First-principles data

PBEsol run on rhombohedral NbW6 (space group R-3m, no. 166) finished: electronic DOS in a window of about ±0.2 eV centered on the Fermi energy = 0.403 states/eV per atom, modulus of rigidity (Hill average) = 147.7 GPa, isotropic Young's modulus in the Voigt–Reuss–Hill (VRH) scheme = 381.2 GPa, C11 = 493.8 GPa, C12 = 201.4 GPa, C13 = 214.8 GPa
PET-MAD-S 1.6 (machine-learned potential) run on rhombohedral Al7P2As3Sb2 (space group R3m, no. 160), (10-10)-plane biaxial strain: -3% finished: E_strain = 18.61 meV/atom, direction-averaged in-plane stress σ_ip (positive for tension) = -4.274 GPa